Formula & System & Method & Remark & Minimum principal static relative permittivity & Middle eigenvalue of ε_static & Highest principal value of the static permittivity tensor \\
\hline
perovskite polymorph of LaLuO3 & monodomain (110) epilayer at 0 K, -2% equibiaxial strain, Pnma, pseudocubic a ≤ b, fixed-strain boundary conditions & DFT-LDA & not checked against measurements & 24.7 & 27.6 & 30.0 \\
TiO2 in the rutile structure with Ti partially replaced by Y and V (1 and 1, respectively, in 16 formula units) & configuration: lowest energy found, geometry: stress-free, space group: P1, axes: ideal rutile with a ≤ b, single domain, 0 K, fixed strain & DFT-LDA & the same calculation in r2SCAN+rVV10 missed its lab check; the rutile cell can't hold a distortion that may lower it; the cell is polar, so this may be a frozen ferroelectric's response; undoped rutile TiO2 comes out much too soft & 142 & 198 & 279 \\